First-principles data

r2SCAN meta-GGA gives a near-interface Ge dangling bond (three O neighbours) with an extra F, GeO$_{2}$ on Ge(111) (within non-crystalline GeO$_{2}$, 5.9 Å from interface no. 2) (remark: one site in one model; its depth differs with its charge; the site was built around H, so may be tight; a lower structure may be missing; not checked against measurements) an E$_{b}$ (>0 bound) vs. interstitial F at 5.9 Å in a-GeO$_{2}$, E$_{F}$ = E$_{VBM}$(Ge) of 2.13 eV and an E$_{bind}$(F) referenced to F interstitial 5.9 Å deep in a-GeO$_{2}$, E$_{F}$ = (E$_{V}$ + E$_{C}$)/2 of Ge, positive for binding of 2.13 eV.